First-principles data

Crystal  Case  Method  Remark  Solution energy (taking up monoclinic ZrO2 and giving off monoclinic HfO2) [eV per Zr]  Doping-induced shift of the dopant-side vacuum level relative to the far-side vacuum level [eV]
a free-standing (001) film of 6 cation layers cut from monoclinic (P21/c) HfO2  2×1 cell, bare, doped with 1 Zr for Hf per 53 Å² cell, dopants in the outermost cation layer  r2SCAN on r2SCAN+rVV10 geometries  not checked against measurements  -0.176  -0.07